First-principles data

Crystal  System  Method  Remark  Result
Σ3 (111)[1-10] symmetric tilt CSL boundary in CsCl-type IrAl with Al substituted by Cl  one impurity atom per 0.62 nm²  DFT (PBEsol)  not checked against measurements; the fracture surfaces are metastable  change in Griffith work of interfacial separation per solute atom (Rice-Wang, negative if embrittling), solute kept at the site where cleavage finds it -2.79 eV
Σ3 (112)[1-10] symmetric tilt CSL boundary in CsCl-type RuAl with Al substituted by Cu  one impurity atom per 0.87 nm²  r2SCAN meta-GGA  not checked against measurements; a lower, rearranged form isn't counted; the host has moments that may be an artifact  Rice-Wang change in cleavage work per impurity atom (negative when embrittling), impurity at its minimum-energy site on either cleaved surface -0.25 eV; change in work of separation per unit area (solute at its most stable site on either fracture surface) -0.05 J/m^2; free-surface segregation energy ΔE_seg^FS in RuAl, relative to the solute on a substitutional bulk site, for the most stable site on either fracture surface (negative = segregation favored) -0.60 eV
S substituting for Mo at the (114)[1-10] symmetric tilt grain boundary in C11b MoSi2  one solute atom per 0.81 nm²  DFT (PBEsol)  not checked against measurements; the fracture surfaces are metastable  Rice-Wang change in cleavage work per impurity atom (negative when embrittling), impurity at its minimum-energy site on either cleaved surface -4.18 eV
S substituting for Co at the coincidence interface of B20 CoSi(001) with two sheets of graphene  a single solute atom per 0.77 nm², 4:15 in-plane cell ratio, misoriented by 15°, graphene strained 0.8%/-3%  rev-vdW-DF2  the same calculation in r2SCAN missed its lab check; an idealized interface, with no sites tried inside the graphene; the interface was relaxed in a higher electronic state; a lower, rearranged form isn't counted  Rice-Wang change in work of separation per solute atom, solute on the CoSi fracture surface (negative if embrittling) -0.62 eV
C segregated to the coincidence interface between Mo(110) and TiN(001)  1 solute per 0.84 nm², 12:10 surface unit cell match, twist angle 26.2°, TiN strain -1.9% and -4.1%  r2SCAN meta-GGA  this method missed its lab check; an idealized interface, with no sites tried inside the TiN; the fracture surfaces are metastable  Rice-Wang embrittlement energy per solute atom, signed negative for embrittlers and positive for cohesion enhancers, solute ending up on the Mo fracture surface 0.37 eV; ΔW_sep per unit area, solute staying with the Mo slab on separation 0.07 J/m^2
zirconium at the commensurate interface between Cu(111) and the Ta-terminated (0001) surface of trigonal Ta2N  1 solute per 0.72 nm², 13:9 surface unit cell match, twist angle 13.9°, Ta2N strain -1.2% and -1.2%  RPBE  the same calculation in r2SCAN missed its lab check; an idealized interface, with no sites tried inside the Ta2N; the conductor would break within itself first  Rice-Wang change in work of separation per solute atom, solute on the Ta2N fracture surface (negative if embrittling) 0.38 eV
fluorine at the coincidence-lattice interface of rhodium (111) with the (0001) face of β-phase Si3N4  1 solute per 1.56 nm², 25:3 surface unit cell match, twist angle 30°, Si3N4 strain 2% and 2%  DFT (PBEsol)  the same calculation in r2SCAN missed its lab check; an idealized interface, with no sites tried inside the Si3N4; includes a transfer of charge that parted faces wouldn't have  Rice-Wang change in work of separation per solute atom, solute on the Si3N4 fracture surface (negative if embrittling) -2.59 eV
carbon at the coincidence-lattice interface of iridium (111) with the (0001) face of β-phase Si3N4  1 solute per 1.60 nm², 25:3 surface unit cell match, twist angle 30°, Si3N4 strain 3.2% and 3.2%  RPBE  the same calculation in r2SCAN missed its lab check; an idealized interface, with no sites tried inside the Si3N4  Rice-Wang embrittlement energy per solute atom, signed negative for embrittlers and positive for cohesion enhancers, solute ending up on the Ir fracture surface 0.35 eV
platinum at the coincidence-lattice interface of copper (111) with the nitrogen-terminated (111) face of TiN  1 solute per 0.66 nm², 4:3 surface unit cell match, twist angle 30°, TiN strain -2.4% and -2.4%  RPBE  the same calculation in r2SCAN missed its lab check; an idealized interface, with no sites tried inside the TiN  Rice-Wang embrittlement energy per solute atom, signed negative for embrittlers and positive for cohesion enhancers, solute ending up on the Cu fracture surface -0.06 eV
Pb solute atom at the [001] symmetric tilt Σ5 (210) grain boundary in face-centred cubic Cu  one impurity atom per 0.86 nm²  RPBE  only its sign in r2SCAN was checked against measurements  Rice-Wang change in cleavage work per impurity atom (negative when embrittling), impurity at its minimum-energy site on either cleaved surface -1.27 eV
Al at the Ru(0001)/β-Si3N4(0001) coincidence interface  1 solute per 1.58 nm², 25:3 surface unit cell match, twist angle 30°, Si3N4 strain 2.6% and 2.6%  DFT (PBEsol)  the same calculation in r2SCAN missed its lab check; an idealized interface, with no sites tried inside the Si3N4; includes a transfer of charge that parted faces wouldn't have  Rice-Wang change in work of separation per solute atom, solute on the Si3N4 fracture surface (negative if embrittling) 1.55 eV
interstitial H at the (113) twin boundary in C54 TiSi2  areal solute density 1/0.72 nm⁻², indices referred to a cell with a < b < c  DFT (PBEsol)  not checked against measurements; the fracture surfaces are metastable  Rice-Wang change in cleavage work per impurity atom (negative when embrittling), impurity at its minimum-energy site on either cleaved surface -0.68 eV
O_i at the Σ5 (210)[001] STGB of CsCl-type NiAl  one impurity atom per 0.73 nm²  r2SCAN meta-GGA  not checked against measurements; the host has moments that may be an artifact  Rice-Wang change in cleavage work per impurity atom (negative when embrittling), impurity at its minimum-energy site on either cleaved surface -1.25 eV; change in work of separation per unit area (solute at its most stable site on either fracture surface) -0.27 J/m^2; free-surface segregation energy ΔE_seg^FS in NiAl, relative to the solute on an interstitial bulk site, for the most stable site on either fracture surface (negative = segregation favored) -3.47 eV
Cl substituting for Co at the coincidence interface of Si-terminated CoSi2(111) with Ta-terminated WC-type TaN(0001)  1 solute per 0.86 nm², 7:12 surface unit cell match, twist angle 10.9°, TaN strain -2.2% and -2.2%  DFT (PBEsol)  the same calculation in r2SCAN missed its lab check; an idealized interface, with no sites tried inside the TaN; the conductor would break within itself first  Rice-Wang change in work of separation per solute atom, solute on the TaN fracture surface (negative if embrittling) -4.21 eV
S substituting for Ti at the coincidence interface of C54 TiSi2(001) with Ti-terminated TiN(111)  one solute atom per 1.38 nm², matched at 7:19 surface cells, rotated by 4.2°, TiN strained by -3.1% and -3.6%, with a the shortest axis and c the longest  RPBE  the same calculation in r2SCAN missed its lab check; an idealized interface, with no sites tried inside the TiN; the host has moments that may be an artifact; the interface was relaxed in a higher electronic state; the conductor would break within itself first  Rice-Wang change in work of separation per solute atom, solute on the TiN fracture surface (negative if embrittling) -3.08 eV
C1 (CaF2-type) CoSi2 with Al substituted on Si sites at the Σ11 (113)[1-10] symmetric tilt grain boundary  one impurity atom per 0.94 nm²  r2SCAN meta-GGA  not checked against measurements; the host has moments that may be an artifact; the fracture surfaces are metastable  change in Griffith work of interfacial separation per solute atom (Rice-Wang, negative if embrittling), solute kept at the site where cleavage finds it 0.39 eV; ΔW_sep per unit area, no solute redistribution after cleavage 0.07 J/m^2; free-surface segregation energy ΔE_seg^FS in CoSi2, relative to the solute on a substitutional bulk site, with the solute where cleavage leaves it (negative = segregation favored) -0.25 eV